Task: estimate the rVV10 result for V(P)⁰ in rhombohedral SbP (antimony monophosphide) [R3m] (32-atom supercell, Sb-rich conditions) (remark: doubtful).
Answer: ΔEf 1.46 eV

Task: estimate the PET-OMat-S (machine-learned potential) result for Tl(P)⁰ in tetragonal Pt₅TlP [P4/mmm] (28-atom host supercell, chemical potentials taken from the elemental phases).
Answer: ΔEf 3.41 eV

Q: What does r²SCAN+SOC give for Cᵢ⁰ in tetragonal Pt₉CuIn₂ [P4/mmm] (24-atom host supercell, chemical potentials taken from the elemental phases) (remark: doubtful: it includes the strain energy of another functional's geometry)?
A: The ΔEf is 1.50 eV.

Q: What does GGA-PBEsol give for V(Ca)⁰ in rhombohedral CaSiF₆ (calcium fluosilicate) [R3̄] (32-atom host supercell, chemical potentials taken from the elemental phases)?
A: The ΔEf is 14.27 eV.

Q: What does GGA-PBEsol give for a neutral Si-on-Zr antisite in ZrTi2SiO8 [Cmmm] (48-atom cell, from the pure elements)?
A: The ΔEf is 2.46 eV.

Task: estimate the LDA result for Nᵢ⁰ in cubic MgHfPtZn [F4̄3m] (32-atom host supercell, chemical potentials taken from the elemental phases) (remark: doubtful: it includes the strain energy of another functional's geometry).
Answer: ΔEf -1.72 eV

Q: What does GGA-PBEsol give for a neutral Co vacancy (site 2 of 2) in IrRhCo2 [I-4m2] (36-atom cell, from the pure elements)?
A: The ΔEf is 1.72 eV.

Task: estimate the SevenNet-0 (machine-learned potential) result for Fe(P)⁰ (9-fold site) in hexagonal ZrFe₆P₄ [P6̄m2] (33-atom host supercell, chemical potentials taken from the elemental phases).
Answer: ΔEf 2.36 eV

Task: estimate the GGA-PBEsol result for Ptᵢ⁰ in tetragonal Sr₂Ir₃PtGa₄ [P4̄m2] (30-atom host supercell, chemical potentials taken from the elemental phases).
Answer: ΔEf 1.49 eV

Q: What does HSE give for V(Br)⁰ in trigonal CsScCdBr₆ [P312] (27-atom host supercell, chemical potentials taken from the elemental phases)?
A: The ΔEf is 3.29 eV.

Q: What does HSE give for V(H)⁰ (site 3 of 5) in triclinic InNH₅OF₄ [P1̄] (24-atom host supercell, chemical potentials taken from the elemental phases) (remark: doubtful: it includes the strain energy of another functional's geometry)?
A: The ΔEf is 3.04 eV.

Q: What does r²SCAN give for V(Ti)⁰ (6-fold site) in Ti₃ZnC₂ MAX phase (48-atom host supercell, chemical potentials taken from the elemental phases)?
A: The ΔEf is 7.66 eV.

Q: What does WC give for Asᵢ⁰ in triclinic La₆P₃As₂Bi [P1̄] (36-atom host supercell, chemical potentials taken from the elemental phases) (remark: doubtful: it includes the strain energy of another functional's geometry)?
A: The ΔEf is 0.87 eV.

Task: estimate the r²SCAN+D3(BJ) result for a neutral Te interstitial in Ti2SbTe2 [R-3m] (35-atom cell, from the pure elements).
Answer: ΔEf 1.96 eV

Task: estimate the GGA-PBEsol result for Sc(Ru)⁰ in cubic K₂ScRuO₆ [Fm3̄m] (40-atom host supercell, chemical potentials taken from the elemental phases).
Answer: ΔEf -0.65 eV

Q: What does MACE-MPA-0 (machine-learned potential) give for Siᵢ⁰ in tetragonal Sc₂Pt₃CuSi₄ [P4̄m2] (40-atom host supercell, chemical potentials taken from the elemental phases)?
A: The ΔEf is 2.34 eV.

Task: estimate the r²SCAN result for Mg(Ca)⁰ in cubic ordered Ba₀.₅Ca₀.₅Mg₀.₅Zn₀.₅ [F4̄3m] (32-atom host supercell, chemical potentials taken from the elemental phases).
Answer: ΔEf 0.45 eV

Task: estimate the r²SCAN+SOC result for V(Ba)⁰ in rhombohedral Ba₂Pd₆SiP [R3̄m] (30-atom host supercell, chemical potentials taken from the elemental phases) (remark: doubtful: it includes the strain energy of another functional's geometry).
Answer: ΔEf 3.55 eV

Task: estimate the r²SCAN+SOC result for Zn(Cd)⁰ (site 1 of 3) in monoclinic ordered Mg₀.₂₅Cd₀.₃₇₅Zn₀.₃₇₅S [Pm] (32-atom host supercell, chemical potentials taken from the elemental phases) (remark: doubtful: it includes the strain energy of another functional's geometry).
Answer: ΔEf -0.29 eV

Task: estimate the GGA-PBEsol result for Ga(Hf)⁰ in trigonal Hf₃Co₂Ga₄ [P3] (27-atom host supercell, chemical potentials taken from the elemental phases).
Answer: ΔEf 1.72 eV

Task: estimate the r²SCAN result for Vac(Ti)⁰ in tetragonal TiV₂Sn [P4₂/mmc] (32-atom host supercell, chemical potentials taken from the elemental phases).
Answer: ΔEf 1.31 eV

Task: estimate the LDA result for a neutral N vacancy (next to 2 Ti and 4 Zr) in Zr3TiN4 [Cmmm] (32-atom cell, from the pure elements) (remark: doubtful: it includes the strain energy of another functional's geometry).
Answer: ΔEf 3.67 eV

Q: What does GGA-PBEsol give for a neutral Mg vacancy (next to 5 Mg, 8 Ni and 1 Sc) in Mg3ScNi4 [P4/mmm] (32-atom cell, from the pure elements)?
A: The ΔEf is 2.24 eV.

Q: What does GGA-PBEsol give for a neutral Ru vacancy (site 4 of 4) in TaNbRu4Rh2 [Pmm2] (32-atom cell, from the pure elements)?
A: The ΔEf is 2.35 eV.

Q: What does LDA give for V(Si)⁰ (site 1 of 2) in monoclinic ordered Sn₀.₂₅Si₀.₇₅O₂ [C2] (24-atom host supercell, chemical potentials taken from the elemental phases) (remark: doubtful: it includes the strain energy of another functional's geometry)?
A: The ΔEf is 16.88 eV.

Task: estimate the r²SCAN result for V(Co)⁰ in orthorhombic La₂CoO₄ (28-atom host supercell, chemical potentials taken from the elemental phases) (remark: doubtful).
Answer: ΔEf 0.04 eV

Q: What does mBEEF give for V(W)⁰ in orthorhombic TiNbW₂Al₁₂ [Pmmm] (32-atom host supercell, chemical potentials taken from the elemental phases) (remark: doubtful: it includes the strain energy of another functional's geometry)?
A: The ΔEf is 0.76 eV.

Task: estimate the r²SCAN result for V(Ti)⁰ (site 1 of 2) in hexagonal Ti₂Ir₃Rh₃ [P6̄m2] (24-atom host supercell, chemical potentials taken from the elemental phases).
Answer: ΔEf 4.64 eV

Task: estimate the r²SCAN result for a neutral S vacancy in Ti4SiC2S [P-6m2] (32-atom cell, from the pure elements).
Answer: ΔEf 3.74 eV

Q: What does LDA give for Nb(Zr)⁰ in tetragonal ZrTiNbN₃ [I4mm] (30-atom host supercell, chemical potentials taken from the elemental phases) (remark: doubtful: it includes the strain energy of another functional's geometry)?
A: The ΔEf is 1.61 eV.

Task: estimate the r²SCAN result for Hᵢ⁰ in monoclinic PbP₂O₆ [P2₁/c] (72-atom host supercell, chemical potentials taken from the elemental phases).
Answer: ΔEf 2.56 eV

Q: What does GGA-PBEsol give for Hᵢ⁰ in hexagonal BaPtBi [P6̄m2] (24-atom host supercell, chemical potentials taken from the elemental phases)?
A: The ΔEf is -0.23 eV.